HSE06 predicts that a Zn_Mg⁰ center (site 1 of 3) in ZnMg₅O₆ (space group P4/mmm) (calculated in a cell of 48 atoms) has a calculated widest gap near the Fermi level of 4.618 eV and a calculated gap between filled and empty levels of 4.618 eV.
r²SCAN predicts that ordered Hf₀.₅Ti₁.₅Mn(1 0 1) (space group P4/mmm) (thickness t = 8.6 Å) (remark: doubtful) has a surface energy of 1.6 J/m2.
HSE06 gives a V_In⁰ center (site 3 of 4) in Al₃In₄AsSb₆ (space group Cm) (42-atom supercell, referenced to the pure elements) (remark: doubtful: it includes the strain energy of another functional's geometry) a defect formation energy of 3.3 eV.
PBEsol predicts that a thin (010)-oriented layer of Al₂BAs₃ (film thickness ~11 Å, plane indexed on the ordered lattice, Sb replacing the outermost As atoms) has a mean distance to the nearest neighbour of 2.256 Å, a height between the outermost atoms of 10.14 Å and a distance from a replaced site to the nearest atom of the rest of the film of 2.334 Å.
r²SCAN predicts that the (100) surface of ScRh2Si2 (space group I4/mmm) (7.9 Å film) has a mean distance to the nearest neighbour of 2.447 Å, a distance between the film's outermost nuclei of 6.136 Å and a shortest distance between two atoms of 2.315 Å.
HSE06 gives Cd₂Mg₂SeTe₃ (space group Pm) a calculated band gap of 2.2 eV.
MACE-MPA-0 (machine-learned potential) gives ordered InTe₀.₅Se₀.₅ (space group R-3m) an energy of formation of -0.4 eV/atom.
r2SCAN+SOC predicts that a Ta_Hf center (4-fold site) in Ti₆Hf₂C₅ (space group Cm) (site fraction 1/4) has a density of states within about 0.4 eV of the Fermi level of 0.442 states/eV per atom.
N12 predicts that SrLa5In6 (space group Immm) has a density of states within about 0.4 eV of the Fermi level of 0.877 states/eV per atom.
HSE06 gives BiCuSF₂(1 1 0) (space group Cmcm) (thickness t = 7.3 Å) an ionization energy of 6.5 eV.
r²SCAN gives SnNiPdZr(1 1 0) (space group F-43m) (thickness t = 4.5 Å) a work function of 4.2 eV.
PBEsol gives Rb₂SSe₂ (space group Cmc2₁) a bulk modulus of 14 GPa.
r²SCAN predicts that an Au_As⁰ center in Au₃K₃As₂ (space group R-3m) (calculated in a cell of 32 atoms) has a mean outward shift of the defect site's first shell of neighbours of 0.276 Å and a largest shift of a host atom of 0.625 Å.
WC predicts that ZrTl₄Te₄ (space group P-1) has a calculated band gap of 0.4 eV.
TM gives a Ti_V⁰ center in VTiO₃ (space group R32) (40-atom supercell, referenced to the pure elements) (remark: doubtful: it includes the strain energy of another functional's geometry) a defect formation energy of -1.1 eV.
HSE06 gives NbZrLaN₃ (space group P2₁/m) (remark: doubtful: it includes the strain energy of another functional's geometry) an energy of formation of -1.5 eV/atom.